* Ba4Hf3ZrS12 in P-1, -3% uniaxial strain along [001]: r2SCAN (remark: doubtful: the result may have an error that comes from the set-up or the analysis) average electron effective mass 0.35 m_0
* O3-ScNaO2 in R-3m: mBJ average electron effective mass 1.56 m_0
* monoclinic AlInSc2N4 in P2/m, -2% (010) biaxial strain: PBE (remark: doubtful) average electron effective mass 0.51 m_0
* Ga3As3H2, two-dimensional crystal, cell parameters taken from Ga3P3H2: PBEsol average electron effective mass 0.31 m_0